## Ni3Co3FeMn (space group Cccm, #66), under biaxial strain of +1% in the (001) plane
hybrid DFT (HSE06) results
calculated band gap: 0.00 eV